At the PET-OMAD-S (machine-learned potential) level, Sn$_{4}$SiGe$_{3}$ (space group Cm, #8) shows an E$_{form}$ of 0.1 eV/atom.
According to MS-B86bl, MgTiZr$_{2}$C (space group P4/mmm, #123) has an E$_{form}$ of -0.4 eV/atom.